[ωB97M-V//ωB97X-D3(BJ)] gas-phase dissociation Ru(chd)⁺ → Ru⁺ + chd, chd: 1,3-cyclohexadiene (remark: not checked against measurements; unsure, as CCSD(T) disagrees; an atom's spin-orbit lowering may be too small): dissociation energy at 0 K = 3.08 eV